Computed values

Q: What does GFN1-xTB (tight binding) give for trigonal ordered InP0.5As0.5 (P3m1)?
A: The minimum optical phonon frequency ω_min at the Γ point (imaginary modes negative) is 17.12 cm^-1.

Task: estimate the optB88-vdW result for tetragonal GaSb (I4mm) (pressurized to 1.5 GPa).
Answer: minimum optical phonon frequency ω_min at the Γ point (imaginary modes negative) 118.0 cm^-1